Computed values

r2SCAN predicts that La2Ni3 (space group Cmce) has a formation energy of the most stable exchange antisite pair of 1.54 eV.
r2SCAN predicts that Co2B (space group I4/mcm) (remark: another defect is cheaper) has a formation energy of the most stable exchange antisite pair of 3.96 eV.
r2SCAN gives YMgIr (space group Pnma) a formation energy of the most stable exchange antisite pair of 1.12 eV.
r2SCAN gives L10 MnPd (space group P4/mmm) a formation energy of the most stable exchange antisite pair of 1.37 eV.
r2SCAN gives TiCu3 (space group P4/nmm) a formation energy of the most stable exchange antisite pair of 0.59 eV.
r2SCAN gives Ca3MgPt8 (space group R-3m) (elements: metals) a formation energy of the most stable exchange antisite pair of -1.90 eV.
r2SCAN predicts that LiMgSn (space group F-43m) (elements: metals) has a formation energy of the most stable exchange antisite pair of -0.51 eV.
r2SCANh gives CuGa5Se8 (space group P-42m) (elements: metals) a formation energy of the most stable exchange antisite pair of 0.04 eV.
r2SCAN+rVV10 gives Ag2HgGeSe4 (space group I-42m) a formation energy of the most stable exchange antisite pair of 0.08 eV.
r2SCAN gives NaZn11 (space group I41/amd) a formation energy of the most stable exchange antisite pair of 1.98 eV.
r2SCAN gives MgHg2Te3 (space group Cc) a formation energy of the most stable exchange antisite pair of -0.03 eV.
r2SCAN predicts that MgSnP2 (space group I-42d) has a formation energy of the most stable exchange antisite pair of 0.94 eV.
r2SCAN predicts that Y3NTe3 (space group P21/c) (remark: another defect is cheaper) has a formation energy of the most stable exchange antisite pair of 5.63 eV.
r2SCAN+rVV10 gives ullmannite-type BiIrSe a formation energy of the most stable exchange antisite pair of 4.41 eV.
r2SCAN gives LaMn2Ge2 (space group I4/mmm) a formation energy of the most stable exchange antisite pair of 2.48 eV.
r2SCAN+rVV10 predicts that BaGaAlS4 (space group Fddd) (elements: metals) has a formation energy of the most stable exchange antisite pair of 0.00 eV.
r2SCAN+rVV10 predicts that Cu2InGaTe4 (space group I-4) has a formation energy of the most stable exchange antisite pair of 0.01 eV.
r2SCAN gives Ac4Pt3Te (space group P63/mmc) a formation energy of the most stable exchange antisite pair of 0.26 eV.
r2SCAN+rVV10 predicts that AgZn2InTe4 (space group I-4) (elements: metals) has a formation energy of the most stable exchange antisite pair of 0.20 eV.
r2SCAN predicts that MgTiPt2 (space group P4/mmm) has a formation energy of the most stable exchange antisite pair of 0.64 eV.
r2SCAN predicts that GdMgPd (space group P-62m) has a formation energy of the most stable exchange antisite pair of 0.85 eV.
r2SCAN gives Ag2SiS3 (space group P21/c) a formation energy of the most stable exchange antisite pair of 2.50 eV.
r2SCAN gives Sr3MgZn7 (space group Cmcm) a formation energy of the most stable exchange antisite pair of 0.79 eV.
r2SCAN gives SmRhIn (space group P-62m) a formation energy of the most stable exchange antisite pair of 1.52 eV.
r2SCAN+rVV10 gives telluronevskite (Bi3TeSe2) (space group P-3m1) a formation energy of the most stable exchange antisite pair of 1.43 eV.
r2SCAN gives Mn4Fe2Ga3 (space group I4/mmm) (elements: metals) a formation energy of the most stable exchange antisite pair of -0.21 eV.
HSE06 predicts that ordered Ga0.75Al0.25P (space group I-42m) has a formation energy of the most stable exchange antisite pair of -0.01 eV.
r2SCAN predicts that ScFeAl (space group Amm2) has a formation energy of the most stable exchange antisite pair of 0.01 eV.
r2SCAN predicts that Ta5Ga3 (space group I4/mcm) has a formation energy of the most stable exchange antisite pair of 3.00 eV.
r2SCAN gives Y4AgS2 (space group Cmcm) (remark: another defect is cheaper) a formation energy of the most stable exchange antisite pair of 3.58 eV.
r2SCAN+rVV10 gives ZrGeTe4 (space group Cmc21) a formation energy of the most stable exchange antisite pair of 0.82 eV.
r2SCAN gives Mn3Co4Si (space group R-3m) (elements: metals) a formation energy of the most stable exchange antisite pair of 0.01 eV.